t-hafnium(IV) oxide, -2% biaxial strain parallel to (110) | DFT (PBE) | strain component in the direction normal to (110): 0.779 %
ZrHfCN (Cm, monoclinic) | CHGNet 0.3.0 (machine-learned potential) | atomic volume: 12 Å^3/atom
MgHgZn2Te4 (P-4m2) | DFT (r2SCAN) (remark: without LO-TO splitting) | highest-frequency Γ mode without LO–TO splitting: 283 1/cm
TiMoS₄ (P-6m2, hexagonal) | PBE+D3(BJ) | electronic density of states at the Fermi level N(EF): 0.234 states/eV per atom
Cs₂Ge₂Br₃I₃ (Pmmm, orthorhombic) | HSE06@PBE | calculated bandgap: 1.1 eV
red copper oxide (Pn-3m, cubic), uniaxial [111] strain of +2% | PET-OMat-S (machine-learned potential) | ΔE vs. the undeformed cell: -0.575 meV atom⁻¹ | σ (uniaxial, tension positive): -1.049 GPa
In₂GeSiO₇ (Cm, monoclinic), under biaxial strain of +1.6% in the (100) plane, other dimensions fixed | DFT (PBEsol) | ΔE vs. the undeformed cell: 5.338 meV atom⁻¹ | mean biaxial stress (tension positive): 4.629 GPa
YGaAl2O6 (R32) | DFT (PBE) (remark: doubtful) | directional harmonic mean hole mass ⟨1/mh*⟩⁻¹: 0.813 m₀
Sc4Se3S (Pm-3m) | DFT (PBE) | softest optical mode frequency at q = 0 (negative if unstable): 53.35 1/cm
α-Ga2O3 (R-3c), -1% biaxial strain in the (0001) plane | GLLB-SC | calculated bandgap: 5.0 eV [measured: unstrained Ga2O3 (α, corundum, R-3c): band gap 5.1 eV]
GePS₃ (Pc, monoclinic) | rVV10 | atomic volume: 23 Å^3/atom
TaNbCo₃Cu₃ (P-6m2, hexagonal), +2.4% biaxial strain parallel to (11-20) | DFT (PBEsol) | electronic DOS in a window of about ±0.2 eV centered on the Fermi energy: 0.800 states/eV per atom | ΔE vs. the undeformed cell: 15.28 meV atom⁻¹ | mean biaxial stress (tension positive): 8.255 GPa